First-principles data

Formula & Space group & System & Theory & Remark & Surface energy σ [J/m2] \\
\hline
trigonal PbSiC$_2$(11$\bar{2}$0) & P3m1 & d$_{slab}$ = 5.1 Å & PBE & - & 1.06 \\
orthorhombic Ta$_2$NbSi$_6$(001) & C222 & d$_{slab}$ = 13.1 Å & PBEsol & - & 2.65 \\
Pb5S4Se & I4/mmm & (110) surface, 11.8 Å film & LDA & doubtful & 0.24 \\
monoclinic CoAuAs$_2$S$_2$(100) & P2$_1$ & d$_{slab}$ = 11.8 Å & MACE-MPA-0 (machine-learned potential) & - & 0.59 \\
clinoenstatite-type MgGeO$_3$(001) & - & d$_{slab}$ = 5.1 Å & PBEsol & - & 1.17 \\
cubic MgTiAgTl(110) & F$\bar{4}$3m & d$_{slab}$ = 4.8 Å & PBE & - & 0.73 \\
tetragonal YInN$_2$(001) & I4$_1$/amd & d$_{slab}$ = 9.4 Å & MACE-MPA-0 (machine-learned potential) & - & 0.93 \\
HfZrAs4 & Pmn21 & (100) surface, 3.7 Å film & PBEsol & - & 1.09 \\
hexagonal NiCo$_2$SiGe(11$\bar{2}$0) & P$\bar{6}$m2 & d$_{slab}$ = 7.6 Å & PBE & - & 1.62 \\
rhombohedral AgCuAl(11$\bar{2}$0) & R3m & d$_{slab}$ = 4.3 Å & EAM (force field) & - & 1.33 \\
cubic CsKS(110) & F$\bar{4}$3m & d$_{slab}$ = 10.9 Å & PBE+D3(BJ) & doubtful: it includes the strain energy of another functional's geometry & 0.26 \\
Sr2Ge & Pnma & (010) surface, 5.1 Å film & revPBE+D3 & doubtful: it includes the strain energy of another functional's geometry & 0.74 \\